First-principles data

Hg3Te2Cl2 (I2_13) | r²SCAN+rVV10 | volumetric mass density 7.63 g/cm^3 | E_hull (compound itself excluded from the hull) -59 meV per atom | E_coh 1.96 eV atom⁻¹ [experimental value: density 7.12 g/cm³ (powder)]
MnNbBr6 (P312) | r²SCAN+U+rVV10 | volumetric mass density 4.48 g/cm^3 | E_hull (compound itself excluded from the hull) 40 meV per atom
Cr2ZrTe4 (C2/m) | GGA-PBE | volumetric mass density 6.37 g/cm^3 | E_hull (compound itself excluded from the hull) 77 meV per atom | E_coh 3.84 eV atom⁻¹ | D(EF) 0.51 per eV per atom
TbAsS (Pnma) | GGA-PBE | volumetric mass density 6.96 g/cm^3 | E_hull (compound itself excluded from the hull) -71 meV per atom | D(EF) 0.01 per eV per atom
Li7Ca6 (R-3m) | r²SCAN+rVV10 | volumetric mass density 1.18 g/cm^3 | E_hull (compound itself excluded from the hull) 19 meV per atom | E_coh 1.89 eV atom⁻¹ | D(EF) 0.78 per eV per atom
Rb2Ni3Se4 (Fddd) | r²SCAN+rVV10 | volumetric mass density 5.10 g/cm^3 | E_hull (compound itself excluded from the hull) -48 meV per atom | E_coh 3.77 eV atom⁻¹
Y6Ni2Pb (Immm) | r²SCAN | volumetric mass density 6.05 g/cm^3 | E_hull (compound itself excluded from the hull) 37 meV per atom | E_coh 4.46 eV atom⁻¹ | D(EF) 0.72 per eV per atom
CsYZnTe3 (Cmcm) | r²SCAN | volumetric mass density 5.02 g/cm^3 | E_hull (compound itself excluded from the hull) -22 meV per atom | E_coh 3.50 eV atom⁻¹ [experimental value: density 5.229 g/cm³ (orthorhombic, 153 K, calculated from X-ray cell)]
Li4NiTeO6 (C2/m) | r²SCAN | volumetric mass density 4.80 g/cm^3 | E_hull (compound itself excluded from the hull) 21 meV per atom | E_coh 4.32 eV atom⁻¹
Li3Ru6Zn2P6 (I4/mmm) | r²SCAN | volumetric mass density 6.29 g/cm^3 | E_hull (compound itself excluded from the hull) 34 meV per atom | E_coh 4.50 eV atom⁻¹ | D(EF) 0.38 per eV per atom
Li2Ni5Ga (I4/mmm) | GGA-PBE | volumetric mass density 6.97 g/cm^3 | E_hull (compound itself excluded from the hull) 48 meV per atom | E_coh 3.84 eV atom⁻¹ | D(EF) 0.90 per eV per atom
Al(OH)3 (Cm) | r²SCAN+rVV10 | volumetric mass density 2.51 g/cm^3 | E_hull (compound itself excluded from the hull) 22 meV per atom | E_coh 4.66 eV atom⁻¹ [experimental value: Al(OH)3 (P21/c): cohesive energy 4.4381 eV per atom (enthalpy of atomisation at 298.15 K); Al(OH)3 (phase not stated): density 2.42 g/cm³ (298 K, monoclinic)]